First-principles data

| formula | space group | theory | result |
|---|---|---|---|
| triclinic C₈H₆O₆Pb | P1̄, No. 2 | r2SCAN+rVV10 | carbon 2p occupation number per atom 2.5; normalized first moment of the occupied C 2p projected density of states about the VBM -5.14 eV; oxygen 2p occupation number per atom 4.7; normalized first moment of the occupied O 2p projected density of states about the VBM -3.81 eV |
| monoclinic MoZrCa₂O₆ | P2₁/c, No. 14 | r2SCAN+U | zirconium 4d occupation number per atom 1.8; normalized first moment of the occupied Zr 4d projected density of states about the VBM -4.43 eV; molybdenum 4d occupation number per atom 3.7; normalized first moment of the occupied Mo 4d projected density of states about the VBM -3.82 eV; oxygen 2p occupation number per atom 5.1; normalized first moment of the occupied O 2p projected density of states about the VBM -3.47 eV |
| Rb4ThMo4O16 | C2/c | r²SCAN | molybdenum 4d occupation number per atom 3.4; normalized first moment of the occupied Mo 4d projected density of states about the VBM -3.38 eV; oxygen 2p occupation number per atom 4.8; normalized first moment of the occupied O 2p projected density of states about the VBM -1.71 eV |
| SrThV2O8 | I-4m2 | r²SCAN | thorium 6d occupation number per atom 1.3; normalized first moment of the occupied Th 6d projected density of states about the VBM -2.69 eV; thorium 5f occupation number per atom 0.6; normalized first moment of the occupied Th 5f projected density of states about the VBM -1.61 eV; vanadium 3d occupation number per atom 2.9; normalized first moment of the occupied V 3d projected density of states about the VBM -2.79 eV |
| triclinic C₁₀H₁₆O₅ | P1̄, No. 2 | r2SCAN+rVV10 | carbon 2p occupation number per atom 2.7; normalized first moment of the occupied C 2p projected density of states about the VBM -4.47 eV; hydrogen 1s occupation number per atom 0.7; normalized first moment of the occupied H 1s projected density of states about the VBM -4.83 eV; oxygen 2p occupation number per atom 4.6; normalized first moment of the occupied O 2p projected density of states about the VBM -3.96 eV |
| orthorhombic Ga₂ZnNi | Cmcm, No. 63 | r²SCAN | nickel 3d occupation number per atom 8.9; DOS-weighted average of E − E_F over occupied Ni 3d states -2.22 eV; zinc 3d occupation number per atom 10; DOS-weighted average of E − E_F over occupied Zn 3d states -7.57 eV; gallium 4s occupation number per atom 1.2; DOS-weighted average of E − E_F over occupied Ga 4s states -6.69 eV |
| CsRbNiI4 | P21/m | r2SCAN+U+rVV10 | cesium 5p occupation number per atom 6.0; normalized first moment of the occupied Cs 5p projected density of states about the VBM -7.36 eV; rubidium 4p occupation number per atom 6.0; normalized first moment of the occupied Rb 4p projected density of states about the VBM -9.85 eV; nickel 3d occupation number per atom 8.4; normalized first moment of the occupied Ni 3d projected density of states about the VBM -3.73 eV |
| hexagonal Gd₂CBr | P6₃/mmc, No. 194 | r²SCAN | bromine 4p occupation number per atom 5.3; DOS-weighted average of E − E_F over occupied Br 4p states -6.38 eV |
| tetragonal Ni₂CoV | P4/mmm, No. 123 | r²SCAN | vanadium 3d occupation number per atom 3.9; DOS-weighted average of E − E_F over occupied V 3d states -2.92 eV; cobalt 3d occupation number per atom 7.9; DOS-weighted average of E − E_F over occupied Co 3d states -2.43 eV; nickel 3d occupation number per atom 8.8; DOS-weighted average of E − E_F over occupied Ni 3d states -2.53 eV |
| hexagonal InCu₅ | P6̄2m, No. 189 | r²SCAN | copper 3d occupation number per atom 9.8; DOS-weighted average of E − E_F over occupied Cu 3d states -3.16 eV; indium 5s occupation number per atom 1.3; DOS-weighted average of E − E_F over occupied In 5s states -6.67 eV; indium 5p occupation number per atom 2.9; DOS-weighted average of E − E_F over occupied In 5p states -3.85 eV |
| tetragonal Ni₁₀LaSi₂ | P4/nmm, No. 129 | r²SCAN | silicon 3p occupation number per atom 3.1; DOS-weighted average of E − E_F over occupied Si 3p states -4.62 eV |
| monoclinic HgSeHBr | Cm, No. 8 | r2SCAN+rVV10 | bromine 4p occupation number per atom 5.5; normalized first moment of the occupied Br 4p projected density of states about the VBM -1.73 eV |
| orthorhombic Pd₂Sc₇Te₂ | Imm2, No. 44 | r²SCAN | scandium 3d occupation number per atom 1.8; DOS-weighted average of E − E_F over occupied Sc 3d states -1.64 eV; palladium 4d occupation number per atom 9.2; DOS-weighted average of E − E_F over occupied Pd 4d states -3.81 eV; tellurium 5s occupation number per atom 1.7; DOS-weighted average of E − E_F over occupied Te 5s states -12.61 eV |
| monoclinic C₁₂H₁₄BiBr₅N₂ | P2₁/c, No. 14 | r2SCAN+rVV10 | bismuth 6p occupation number per atom 1.7; normalized first moment of the occupied Bi 6p projected density of states about the VBM -2.98 eV; carbon 2p occupation number per atom 2.8; normalized first moment of the occupied C 2p projected density of states about the VBM -5.59 eV; bromine 4p occupation number per atom 5.5; normalized first moment of the occupied Br 4p projected density of states about the VBM -1.17 eV |
| rhombohedral K₂PbSe₂O₆ | R3̄m, No. 166 | r²SCAN | selenium 4p occupation number per atom 2.2; normalized first moment of the occupied Se 4p projected density of states about the VBM -5.09 eV; oxygen 2p occupation number per atom 4.9; normalized first moment of the occupied O 2p projected density of states about the VBM -2.85 eV |
| orthorhombic GaFe₁₄Mo | Cmmm, No. 65 | r²SCAN | gallium 4p occupation number per atom 2.9; DOS-weighted average of E − E_F over occupied Ga 4p states -3.86 eV |